DFT results

When the etch step (*Ge)2GeF2 + H2O(g) → (*Ge)GeF2(OH) + *GeH (H2O breaking the Ge-Ge back bond; once the site has reacted with 1 HF) on Ge(100)-(2×1):H with one H per dimer atom (lateral cell size: 1.28 nm²) is calculated with RPBE//r2SCAN+rVV10 (remark: r2SCAN+rVV10 missed its lab check on barriers), the forward barrier from the adsorbed state is 1.50 eV, the relative TS energy (separated reactants = 0) is 1.54 eV, the Ea,rev is 0.88 eV and the largest energy rise from any state to a later one on the reaction profile (overall barrier) is 1.54 eV. We ran B2GP-PLYP-D3(BJ)//ωB97X-D3(BJ) on the gas-phase ion-pair formation e⁻ + RhCp(CO)(N2) → RhCp(N2)⁻ + CO⁺ + e⁻ (remark: not checked against measurements) and found that its 0 K thermochemical threshold energy is 15.19 eV. We ran DD-PBE0 on HSE06 geometries on yttrium substituting for titanium in anatase TiO2 (I4_1/amd) (charge +1, spin 1, about D2d symmetry, nucleus: O with 3 Ti at 1.92 to 1.99 Å, 2.68 Å from the atom with the most spin, mean of 8 alike) (remark: a lower, rearranged state exists; the sign means little, as η is near 1) and found that its ¹⁷O NQCC is 1.12 MHz. When SiH2 on am-Al2O3 with a surface OH concentration of 7.2×10¹⁴ cm⁻² (coverage 0.90 per nm², reacted: SiOH3 (with OH from the surface, on Al)) is calculated with RPBE-D3//r2SCAN+rVV10 (remark: not checked against measurements; one small patch, and a learned potential made the glass; the surface is metastable, as it has a lower form; other products may be lower), the ΔE_ads, reactive, from the gas phase (exothermic < 0) is -2.12 eV. When MoF6(ads) on CH3-precovered Mo(110) with a CH3 areal density of 3.6 × 10^14 cm⁻² (periodic surface cell of 1.12 square nanometres) is calculated with rev-vdW-DF2 (remark: it may split as it lands), the minimum adsorbate–surface F–Mo distance is 2.11 Å and the longest molybdenum-fluorine bond length in the adsorbate is 2.09 Å. We ran optB88-vdW//r2SCAN+rVV10 on the reaction Hf(NMe2)4 → HfC8H24N4* (in which the surface's N-Si bond parts; Hf(NMe2)4 = tetrakis(dimethylamido)hafnium) on amorphous Si3N4 with 4.3 NH2 and 4.3 NH per 100 Å² of surface (1.16 nm² periodic slab model) (remark: not checked against measurements; its edge-sharing tetrahedra may be unusually reactive; one patch of a glass that a learned potential made; other bonds change too; the slab has a lower form) and found that its reaction energy to the adsorbed products relative to the separated reactants (annealed surface) is -2.22 eV. When an In atom (bonded to 5 O at 2.13 to 2.22 Å) in a-In-Zn-O (cation ratio In:Zn = 1:1) (quenched structure 4, no defects) is calculated with DFT (r2SCAN) (remark: such values missed their lab check, which had only other elements; a learned potential made the glass), the ¹¹⁵In NQCC (C_Q) is 244 MHz and the quadrupolar asymmetry parameter ηQ is 0.62. When oxygen vacancy near the a-Al2O3/a-SiO2 interface (a-SiO2 side, 0.1 Å from interface 2, local coordination 1 Al + 1 Si, Fermi level at the valence band maximum of a-Al2O3, O2 molecule reference) is calculated with DFT (r2SCAN) (remark: one site in one model; includes a wider rearrangement of the stack; not checked against measurements), the defect formation energy in charge state +1 is 4.85 eV. When AlCl3/NiAl(110), clean surface (not dissociated, surface concentration 1.08E14 cm-2) is calculated with r2SCAN+rVV10, the net Bader charge of the adsorbate is -0.25 e and the ΔΦ is 0.56 eV. When a (1 0 2)-oriented surface of Ni2Si (Pnma) (outer planes as cut: Ni/Ni/Ni2/Ni2 at depths of 0.0/0.5/0.9/1.2 Å, axes: 5.0 × 3.7 × 7.0 Å) is calculated with r2SCAN+rVV10//rev-vdW-DF2 (remark: not checked against measurements), the γ_surf (at mid-range chemical potentials) is 3.56 J m-2. When the removal of one surface atom as MgCl2(g) on initially bare MgO(100), after replacing 2.8 O per nm² by 2 Cl each (in-plane supercell area: 1.41 nm2) is calculated with r2SCAN+rVV10 (remark: not checked against measurements; a rebuilt layer, which a real surface needn't reach; an upper bound), the ΔE_removal at the most favorable site found, with any ligands drawn from the surface is 2.57 eV. When the reaction Zr(Me2amd)* + H(Me2amd)(g) → Zr(Me2amd)2* + H* (on O) (Me2amd = N,N'-dimethylacetamidinate) at a top Zr atom (originally bonded to 6 O) on bare m-ZrO2(-111) surface (in-plane supercell area: 1.33 nm2) is calculated with ωB97M-V//r2SCAN+rVV10 (remark: not checked against measurements; a state may be metastable), the ΔE of ligand uptake is -1.04 eV. When the surface reaction CO2(a) → CO(a) + O(a) on Ru(0001) at a pre-existing CO coverage of 5.9 nm⁻² (periodic surface cell of 1.02 square nanometres) is calculated with optB88-vdW//rev-vdW-DF2 (remark: not checked against measurements), the ΔE of reaction with adsorbates at infinite separation is -1.31 eV. We ran rev-vdW-DF2 on Au lattice-matched in-plane to an Ir(110) substrate (remark: the same calculation in r2SCAN+rVV10 missed its lab check on wetting) and found that its per-atom energy of deposited monolayer 1 relative to the unstrained bulk metal (negative if the film wets the substrate) is -0.63 eV, its incremental formation energy per atom of layer 2 vs. unstrained bulk metal is -0.02 eV, its incremental formation energy per atom of layer 3 vs. unstrained bulk metal is -0.01 eV, its Δγ for the first monolayer, bulk-metal reference is -0.96 J m-2, its mean adatom binding energy in the first ML, gas-phase atom reference (positive = bound) is 4.00 eV and its energy of the substrate-capped first monolayer relative to the uncapped overlayer, per film atom is 1.76 eV. When gaseous NClBr2 (name: dibromochloroamine) is calculated with binary-encounter-Bethe (BEB) theory on Hartree-Fock orbitals with an ωB97M-V threshold (remark: not checked against measurements), the rate coefficient for ionization by electron impact (Maxwell–Boltzmann distribution, k_BT_e = 2 eV) is 3e-16 m³/s, the rate coefficient for ionization by electron impact (Maxwell–Boltzmann distribution, k_BT_e = 3 eV) is 2.6e-15 m³/s, the rate coefficient for ionization by electron impact (Maxwell–Boltzmann distribution, k_BT_e = 5 eV) is 1.7e-14 m³/s and the rate coefficient for ionization by electron impact (Maxwell–Boltzmann distribution, k_BT_e = 10 eV) is 8.9e-14 m³/s. When amorphous In-Ga-Zn oxide (In:Ga:Zn = 1:2:1) (defect-free, quenched sample 3) is calculated with HSE06 ΔSCF on r2SCAN geometries (remark: such values missed their lab check; a learned potential made the glass), the change in the average core-level separation Eb(O 1s) − Eb(In 3d) compared with the In2O3 crystal is 0.17 eV, the shift in the mean binding-energy separation (O 1s minus Ga 2p) with respect to crystalline β-Ga2O3 is -0.27 eV and the change in the average core-level separation Eb(O 1s) − Eb(Zn 2p) compared with the ZnO crystal is -0.13 eV. When wurtzite GaN alloyed with Y at 33.3% of the cation sites ((0001) film, -2% epitaxial strain, one Ga32Y16N48 SQS supercell, single-domain state) is calculated with DFT (r2SCAN) (remark: the same calculation in r2SCAN+rVV10 missed its lab check), the piezoelectric charge constant d33,f of a clamped film, perpendicular to the film plane is 5.15 pm/V. When the reaction CHC* → CH* + C* on Si-terminated IrSi(011) (axes b < a < c) is calculated with harmonic transition-state theory on optB88-vdW//rev-vdW-DF2 (remark: the same calculation in rev-vdW-DF2 missed its lab check on barriers; the barrier may be too low, as DFT didn't follow the whole path), the log10 of the forward rate constant in s⁻¹ at 200 °C is -11.4, the log10 of the forward rate constant in s⁻¹ at 300 °C is -7.0, the log10 of the forward rate constant in s⁻¹ at 400 °C is -4.0 and the log10 of the reverse reaction rate per site in s⁻¹ at unit coverages and 300 °C is 6.1. When a surface O atom (bonded to H and Hf, and to C of the adsorbate; 0.3 Å above the adsorbate-free surface's top heavy atom) beside intact adsorbed acetone on HfO2(-111) (monoclinic, hydroxylated, 2.3 terminal OH nm⁻² + 2.3 bridging OH nm⁻²) (adsorbed at a surface density of 0.76 × 10¹⁴ per cm²) is calculated with r2SCAN+rVV10 (remark: a bond of the surface opens), the O-H bond distance is 0.97 Å, the O-Hf bond distance is 2.28 Å and the O–C bond length to the adsorbate is 1.53 Å. When an O atom (bonded to 2 Ga and 2 Zn; 3.02 Å from the defect) at an O vacancy holding one H (charge +1; as H on metal; the missing O was bonded to 1 In, 1 Ga and 2 Zn; nearest metals Ga at 1.9 Å, Zn at 2.0 Å, In at 2.5 Å, Zn at 2.6 Å and Zn at 3.3 Å) in amorphous mixed oxide of indium, gallium and zinc in the atomic proportions 1:1:4 is calculated with HSE06 on r2SCAN geometries (remark: such values missed their lab check; a learned potential made the glass), the ¹⁷O quadrupole coupling constant (C_Q) is -2.27 MHz. We ran scalar-relativistic LDA on a two-atom system of uncharged Cl and Cs in free space (spin-polarized (unrestricted), lowest state found) (remark: unlike r2SCAN's) and found that its net number of unpaired spins at a separation of 1.3 Å is 0.00. When Hf on In's site next to interstitial O in InGaZnO4 (P2/m) (Ga and Zn ordered in rows, charge +1, on the In site with 6 O at 2.17 to 2.23 Å and the O site with 1 Ga at 1.94 Å and 3 In at 2.21 to 2.23 Å, atom: O with 1 O at 1.46 Å, 1 Ga at 1.98 Å and 1 Hf at 2.19 Å, part of the defect) is calculated with DFT (r2SCAN), the net Bader charge on O in the ground state is -0.70 e. When RuO4 adsorbed on a freestanding MoS2 monolayer with one S vacancy per 16 top-layer S sites (coverage 0.72 per nm², reacted: split into RuO3 (unbound) and O (on Mo), 1 Ru-O bond opened) is calculated with r2SCAN+rVV10 (remark: not checked against measurements; other products may be lower), the ΔE_ads, reactive, from the gas phase (exothermic < 0) is -2.81 eV. When the reaction HBr(g) → Br(surface) + 1/2 H2(g) on Br/NiSi(010) (coverage 10.6 atoms nm⁻², clean starting surface, Pnma cell with b shortest) (in-plane supercell area: 1.13 nm2) is calculated with rev-vdW-DF2//r2SCAN+rVV10 (remark: not checked against measurements; a rebuilt layer, which a real surface needn't reach; the starting surface has a lower form), the average reaction energy from zero to this coverage is -1.01 eV. We ran transition-state theory on r2SCAN+rVV10 on the reaction OH* + triazole → C2H2N3* + H2O (triazole = 1,2,4-triazole) on methylated a-SiO2 (SiOCH model) with 2.8 Si-CH3 and 1.4 OH per nm² (lateral cell area 1.45 nm², under 10 Pa of gas) (remark: this method missed its lab check on sticking probabilities; one patch of a glass that a learned potential made; the slab may have a lower form) and found that its activation energy of the reaction from the adsorbed state, from the local Arrhenius slope at 250 °C is 1.43 eV, its log10(A / s⁻¹) for the reaction from the adsorbed state at 250 °C is 12.1, its log10 of the rate constant from the adsorbed state in s⁻¹ at 250 °C is -1.6, its log10 of the reverse rate constant in s⁻¹ at 250 °C is 9.0 and its log10 of the reaction probability per impingement at T = 250 °C is -10.3. We ran r2SCAN+rVV10 on Ru at the coincidence interface of Cu(111) with two sheets of graphene (one solute atom per 0.66 nm², matched at 12:13 surface cells, rotated by 16.1°, graphene strained by -1.5% and -1.5%) (remark: the same calculation in r2SCAN missed its lab check; an idealized interface, with no sites tried inside the graphene) and found that its Rice-Wang strengthening potency per solute atom for solute remaining on graphene after fracture (negative for an embrittler) is 4.29 eV and its change in the work of separation per area (solute on the graphene fracture surface) is 1.04 J/m². When a missing phosphorus atom in zinc blende InP (F-43m) (charge 0, spin 1/2, about D2d symmetry, nucleus: P with 4 In at 2.56 Å, 6.54 Å from the atom with the most spin, mean of 8 alike) is calculated with PBEsol on HSE06 geometries (remark: this charge is never the stable one; a mean over unlike nuclei or directions), the Voronoi atomic spin population ρ is 0.008 electrons. When (Zn, Si)-codoped w-GaN with Zn on 16.7% and Si on 16.7% of cation sites ((0001) epitaxial film, -2% biaxial strain, alloy modeled by one Ga32Zn8Si8N48 SQS) is calculated with DFT-PBEsol (remark: not checked against measurements), the a-axis lattice parameter is 3.090 Å and the lattice constant c is 5.191 Å. When the etch step (*Si)2(*SiH)SnF + HF(g) → (*Si)(*SiH)SnF2 + *SiH (HF breaking the Sn-Si back bond; Sn in place of the reacting Si atom) on Si(100)-(2×1):H with one H per dimer atom (lateral cell size: 1.18 nm²) is calculated with HSE06-D3(BJ)//r2SCAN+rVV10 (remark: its k-points omit Γ, so the gap may be too wide), the calculated energy gap Eg of the thin slab with its surface states prior to the reaction is 2.04 eV, the slab valence band maximum (VBM) including surface states, relative to vacuum, before reaction is -5.84 eV, the pre-reaction lowest unoccupied energy level of the slab with respect to vacuum is -3.80 eV, the calculated thin-slab energy gap at the reaction saddle point, taking surface states into account is 1.97 eV and the calculated gap between the highest occupied and lowest unoccupied levels of the thin slab with adsorbed products, including surface states is 2.18 eV. We ran CCSD(T)//PBE0-D3(BJ) on the gas-phase reaction WO2Et2 → WO2HEt + C2H4 (remark: not checked against measurements) and found that its reaction enthalpy change, ΔH_rxn (298 K) is 125.2 kJ/mol. When the hydrogen interstitial complexed with silicon substituting for boron in BN (F-43m) (charge state 0) is calculated with DFT (r2SCAN), the mean Bader charge on 3 N atoms at 1.7 Å from the defect centre is -2.26 e, the mean Bader charge on 3 B atoms at 1.9 Å from the defect centre is 2.19 e, the mean Bader charge on 3 N atoms at 2.3 Å from the defect centre is -2.20 e, the net Bader charge of one nitrogen atom located 2.5 Å from the centre of the defect is -2.24 e, the mean Bader charge on 4 B atoms at 2.8 Å from the defect centre is 2.20 e and the mean Bader charge on 3 B atoms at 3.3 Å from the defect centre is 2.19 e. When WO2I2 on tetragonal WSi2(112) with Si termination is calculated with rev-vdW-DF2 (remark: the surface itself rearranges; some starts fell apart, so it may be short-lived), the minimum adsorbate–surface W–Si distance is 2.55 Å, the shortest tungsten-tungsten bond from adsorbate to surface is 2.82 Å, the minimum adsorbate–surface I–Si distance is 2.85 Å, the minimum adsorbate–surface O–Si distance is 1.66 Å, the longest tungsten-iodine bond length in the adsorbate is 2.95 Å and the longest tungsten-oxygen bond length in the adsorbate is 1.99 Å.